First-principles data

* W2Re2S4TeSe3 (Pm): vdW-DF (remark: doubtful: it includes the strain energy of another functional's geometry) mixing energy relative to WReS₂Se₂ and WReS₂Te₂ in the Pm structure 2.547 meV/atom
* WReS2TeSe (Pm): vdW-DF (remark: doubtful: it includes the strain energy of another functional's geometry) mixing energy relative to WReS₂Se₂ and WReS₂Te₂ in the Pm structure -1.933 meV/atom